{"formula": "rhombohedral bismuth ferrite", "sg": "R3c, rhombohedral", "case": "Be at the Bi position (BeBi), 1 out of 8", "xc": "rev-vdW-DF2", "calculated largest energy gap near the Fermi level [eV]": 0.434, "calculated ε(lowest unoccupied) − ε(highest occupied) [eV]": 0.000}
{"formula": "monoclinic La3LuO6", "sg": "Pm, monoclinic", "case": "neutral missing O atom (VO) (site 2 of 6), 30 atoms per supercell", "xc": "DD-r2SCANH", "calculated largest energy gap near the Fermi level [eV]": 3.743, "calculated ε(lowest unoccupied) − ε(highest occupied) [eV]": 1.733}
{"formula": "tetragonal Ba4SbBiO", "sg": "I4mm, tetragonal", "xc": "DFT-HSE06", "calculated largest energy gap near the Fermi level [eV]": 1.198, "calculated ε(lowest unoccupied) − ε(highest occupied) [eV]": 1.198}
{"formula": "monoclinic LaPbO2Cl", "sg": "P2_1/m, monoclinic", "case": "Zr at the La position (ZrLa), 1 out of 6", "xc": "rMS-RPBEl", "calculated largest energy gap near the Fermi level [eV]": 3.179, "calculated ε(lowest unoccupied) − ε(highest occupied) [eV]": 0.000}